According to r²SCAN, Mn2Ni in I4/mmm has a formation enthalpy of -0.19 eV/atom.

At the r2SCAN+U, with HSE06's ε∞ level, orthorhombic FeGaO3 in Pna21 shows a static k value of 17.1.

At the ensemble Monte Carlo (on r2SCAN's valleys corrected by HSE06) level, CuMg₂GaTe₄ in I4̄2m, #121 shows an electron drift velocity reduction from E_peak to 2E_peak of 16 %, an electron vd,max of 0.81 10⁷ cm/s, an E-field to attain 90% of max. electron velocity of 36 kV/cm, a μe along the field (Monte Carlo) of 310 cm2/V·s, an average carrier energy for electrons under a 20 kV/cm applied field of 0.057 eV and an electron ⟨v⟩ over the first 50 nm travelled at F = 20 kV/cm of 0.46 10⁷ cm/s.

At the r2SCAN, with independent particles level, BaPdPtSb₂ in P4/nmm, #129 shows an imaginary refractive index k of the film at 365 nm of 1.85 and a 365 nm refractive index (RI) of the film of 2.28.

At the r2SCAN+rVV10 level, Zn₂SiTe₄ in I4̄, #82 shows a mass per unit volume of 5.46 g/cm³, an E_hull (compound itself excluded from the hull) of 14 meV atom⁻¹ and a cohesive energy of 2.93 eV/atom.

According to r²SCAN, Ba₂Hg₃Tl₃ in R3m, #160 has a total magnetic moment per atom of 0.00 μ_B/atom.

According to r2SCAN+rVV10, KIn4 in I4/mmm (wavelength: 633, thickness: 10) has a b* value of 5, a chroma C* of 6, an α_sol (flat surface) of 39 %, a daylight transmittance at a film thickness of 10 nm of 19 %, a hyperbolic window width ΔE of 0.00 eV and a difference in %R between polarizations (λ = 633 nm) of 1 points.

According to HSE06+D3, Bi₃InSe₆ in R3m, #160 has a mean atomic volume of 26.4 Å³ per atom.

At the r2SCAN+rVV10 level, Ag₃Hg₂In₃Te₈ in P4̄, #81 shows a bulk modulus B0 of 44 GPa.

At the r2SCAN, intrinsic part, bands filled at 300 K level, Zr₄Tc in I4/m, #87 shows a SHC for spin along the spin-current direction (r2SCAN) of 66 ħ/e S/cm and a spin-Hall conductivity (SHC) at the r²SCAN level of -43 ħ/e S/cm.

According to a fit to the RPA's screening (on r2SCAN's bands), Rb₂SiAs₂ in Ibam, #72 has an inverse range of the dielectric screening of 1.11 Å⁻¹.

At the r2SCAN, for the best-conducting or the mean polarisation level, Nb₃C in Pmmn, #59 (remark: above a zero of ε1 at 0.63 eV that is too damped to count) shows an Epl of the lowest plasmon mode (best-conducting or average polarization) of 20.76 eV.